Calculated properties

At the derived from diffusion Monte Carlo on cohesion (with LDA's fixed nodes, against r2SCAN+rVV10) level, trigonal BaMg₂P₂ [P3̄m1, no. 164] shows a cohesive-energy reduction from diffusion quantum Monte Carlo of 0.24 eV per atom.
According to DFT-r2SCAN, monoclinic Cs₂HgI₄ [P2₁/m, no. 11] has a net magnetization of 0.00 Bohr magnetons per atom.
According to DFT-HSE06, Li2TaSbO6 [R3] has a theoretical smallest direct band-gap energy E_g,dir of 5.32 eV.
At the DFT-HSE06 level, orthorhombic RbNa₂VO₄ [Pmn2₁, no. 31] shows a theoretical energy gap of 5.75 eV.
According to DFT-r2SCAN, orthorhombic FeAsP [Pmn2₁, no. 31] has an elastic shear modulus of 145 GPa and a Young's modulus of elasticity of 337 GPa.
At the DFT-r2SCAN level, hexagonal V₂WB₂P₂ [P6₃/mmc, no. 194] shows a crystal density of 7.87 g/cm3, a decomposition energy ΔE_d (compound minus competing phases) of 10 meV/atom, an atomisation energy per atom of 5.93 eV per atom and a density of states at the Fermi level of 0.49 per eV per atom.
At the r2SCAN+U level, Bi3InO6 [R3] shows a V/N of 15.4 Å³/atom.
At the DFT-r2SCAN level, Fe8C [I4/mmm] shows a largest local moment of 3.02 μB, a volume magnetization μ_0M of 2.34 T, a magnitude of the spin polarization at the Fermi level of 17 % and an energy of the lowest non-ferromagnetic order relative to the ferromagnetic state of 238.9 meV per magnetic atom.
According to DFT-r2SCAN, monoclinic K₄Mn₃H₂S₆ [C2, no. 5] has a crystal density of 2.58 g/cm3, a decomposition energy ΔE_d (compound minus competing phases) of 23 meV/atom and an atomisation energy per atom of 3.49 eV per atom.
According to BEEF-vdW against the same mixture, Be10Al2C5N2 [R3m] (compare: mixture) has a BEEF-vdW energy relative to the mixture of competing phases of 41 meV/atom.
At the DFT-r2SCAN level, tavorite-type Fe(SO₄)(OH) shows a ΔH_f of -1.45 eV per atom.
At the r2SCAN+rVV10 level, hexagonal Ca₅As₃H [P6₃/mcm, no. 193] shows a crystal density of 3.49 g/cm3, a decomposition energy ΔE_d (compound minus competing phases) of -31 meV/atom and an atomisation energy per atom of 3.82 eV per atom.